Simulation summary

Task: estimate the DD-PBE0 on HSE06 geometries result for the complex formed by magnesium replacing gallium and magnesium replacing gallium (Mg_Ga–Mg_Ga) in GaP (charge -1, spin 1/2, about C2v symmetry, nucleus: Ga with 4 P at 2.31 to 2.37 Å, 2.31 Å from the atom with the most spin, mean of 2 alike) (remark: probably depends on the cell's size).
Answer: spin density integrated over the atom's Voronoi cell 0.001 electrons

Q: What does rev-vdW-DF2//r²SCAN+rVV10 give for the reaction AlMe3 → AlMe2* + Me* (dissociative adsorption) on bare Pt(111) (1.07 nm² cell) (remark: r2SCAN+rVV10 missed its lab check on barriers; a higher saddle may lie on the way; its electronic state is in doubt; other bonds change too; the saddle covers only a later part of the step; the saddle covers only part of the step)?
A: The barrier for the reverse reaction is 0.79 eV.

Task: estimate the r²SCAN+rVV10 result for the band of the bend of OH bonded to Si (mixed with the Si-O stretch of OH bonded to Si; motion of the slab's own bonds; the lower in wavenumber of 2 such; one mode per cell) at the reacting site before the step O-MoCl4* + BEt3 → O-MoEtCl3* + BEt2Cl (earlier: MoCl5 binds at O-H and loses Cl as HCl) on α-cristobalite SiO2(101) with a single-silanol density of 4.9 nm⁻² (lateral cell size 1.6 nm²).
Answer: relative weight of the specified vibration in the band 45 %

Task: estimate the r²SCAN + Kubo-Greenwood on PBEsol geometries result for a random distribution of I on the Ir sublattice of Ir (space group Fm-3m) (mean over directions with stationary atoms, 2.9 defects for every 100 sites of the host lattice).
Answer: ρ_res 15.8 μΩ cm and concentration-normalised residual resistivity of the defects 5.5 μΩ cm per % of sites

Q: What does HSE06 ΔSCF on r²SCAN geometries give for interstitial Co in 4H-SiC (space group P63mc) (4H polytype, charge -1, atom: C with 4 Si at 1.81 to 1.95 Å and 1 Co at 2.02 Å, 2.0 Å from the defect) (remark: such values missed their lab check)?
A: The C 1s XPS chemical shift vs. the equivalent site in the defect-free crystal is -0.40 eV and the C 1s binding energy minus its site-averaged value in the defect-free lattice is -0.43 eV.

Task: estimate the RPBE result for a homoepitaxial Ru adatom at the A step of Ru(0001) (square microfacet, Si in every third edge site) (remark: the same calculation in r2SCAN+rVV10 missed its lab check on barriers; functionals disagree on its spin; the added element's arrangement is assumed).
Answer: Ea for hopping on the upper terrace 0.665 eV, edge-diffusion activation barrier at the lower step edge (hop mechanism) 1.104 eV, hopping barrier for interlayer transport down the step, measured from the upper-edge site 0.686 eV, ES barrier for descent by hopping, E_saddle(step) − E_saddle(terrace) 0.023 eV, step-edge exchange barrier for downward transport, referenced to the adatom at the upper edge 0.385 eV and Ehrlich–Schwoebel barrier for exchange (step-descent saddle energy minus terrace saddle energy) -0.278 eV

Task: estimate the LAK on r²SCAN geometries result for a Ga atom (bonded to 6 O at 1.90 to 2.21 Å) in a-InGaO (In:Ga = 2:1) (sample 6, generated by quenching, no defect introduced) (remark: such values missed their lab check; a learned potential made the glass).
Answer: ⁷¹Ga quadrupolar coupling constant C_Q 16.7 MHz

Q: What does r²SCAN with HSE06 band edges + a polaron self-interaction correction give for Pt on Ti's site in Pb2ZrTiO6 (space group R3m) (in the growth that favours it most, with chemical potentials relative to the elements of -0.12 eV for Pt and -8.05 eV for Ti) (remark: not checked against measurements)?
A: The energy of formation for net charge +1 with the electron chemical potential at the VBM is -0.22 eV.

Q: What does rev-vdW-DF2 give for a heterobilayer with PtSe2 on top of polar CuBiP2Se6 (PtSe2 on the polar layer's Cu-free face, √3×√3 on 1×1 cells twisted by 30°, polar layer strained to fit with its dipole pointing away from the interface) (remark: not checked against measurements)?
A: The VBM relative to the vacuum level above is -5.775 eV and the conduction band minimum relative to the top vacuum level is -4.710 eV.

Q: What does r²SCAN give for tin substituted for titanium at the (131) twin boundary in C54-structured TiSi2 (substituting on the most compressed Ti site, one solute atom per 0.73 nm², with a the shortest axis and c the longest) (remark: not checked against measurements)?
A: The segregation energy relative to a substitutional site in bulk TiSi2 (negative = favorable segregation) is 0.57 eV.

Q: What does r²SCAN+rVV10 give for an S atom (bonded to H and C, and to Ti of the surface; donating an H bond to O) of intact adsorbed BuSH on clean (101) face of TiO2 in the anatase structure (adsorption density 0.86 nm⁻²)?
A: The sulfur–hydrogen bond length is 1.35 Å, the sulfur–carbon bond length is 1.83 Å, the sulfur–titanium bond distance to the surface is 2.71 Å, the H···O distance of the donated hydrogen bond is 2.24 Å and the Δz above the uppermost heavy atom of the adsorbate-free surface is 1.8 Å.

Q: What does HSE06 give for H on Te's site in zinc-blende CdTe (space group F-43m) (remark: spin-orbit coupling matters here, and is left out; this method missed its lab check)?
A: The trap level Et − Ev (+/-) is 1.38 eV and the trap depth Ec − Et (+/-) is 0.19 eV.